In(NH2)2(NH3)–NHIn(NH2)2(NH3) in aqueous solution, reactant, before attack at the bond written as a dash
functional: B3LYP-D4/C-PCM
In–N(leaving group) distance: 2.239 Å

the second transition state in the aqueous cleavage of the In-N bond of In(OH)2(H2O)-NHIn(OH)2(H2O) (a cluster model of InN) by HCl, 3 further explicit waters, etchant at 1 mol/L, its parts already together, a path on which the metal first binds the new group; at this point: In-N breaks and H transfer
functional: B3LYP-D4/C-PCM
In–N(leaving group) distance: 2.946 Å
imaginary frequency magnitude: 139 cm-1